Computed values

tetragonal UNi2Si2 [#139]
functional: PBE
largest site-resolved magnetic moment: 1.71 μB
magnetization: 0.00 T
magnitude of the spin polarisation P at the Fermi energy: 0.0 %
energetic preference for ferromagnetism over the lowest-lying alternative ordering: -57 meV per magnetic atom

orthorhombic CsMnHfAsS2 [#63]
functional: HSE06
largest site-resolved magnetic moment: 4.01 μB
magnetization: 0.00 T

monoclinic MoBr6Cl2 [#11]
functional: r2SCAN
largest site-resolved magnetic moment: 1.52 μB
magnetization: 0.08 T
energetic preference for ferromagnetism over the lowest-lying alternative ordering: 0.0 meV per magnetic atom

tetragonal CrNbF6 [#139]
functional: r2SCAN+U
largest site-resolved magnetic moment: 3.11 μB
magnetization: 0.00 T